DFT results

According to DD-PBE0 on HSE06 geometries, Y on Al's site next to interstitial H in wurtzite AlN [P63mc] (charge 0, spin 1/2, about Cs symmetry, nucleus: Al with 4 N at 1.85 to 1.93 Å and 1 H at 2.00 Å, 2.0 Å from the atom with the most spin, mean of 2 alike) (remark: this charge is never the stable one) has a ²⁷Al quadrupolar coupling constant of 4.32 MHz and a Voronoi atomic spin population ρ of 0.003 electrons.
At the PBEsol on HSE06 geometries level, an O-site vacancy complexed with Ca substituting for Al in α-Al2O3 [R-3c] (charge +2, spin 1/2, about C1 symmetry, nucleus: Al with 6 O at 1.84 to 2.02 Å, 2.02 Å from the atom with the most spin) shows a ²⁷Al quadrupolar coupling constant of 2.51 MHz and a Voronoi atomic spin population ρ of -0.004 electrons.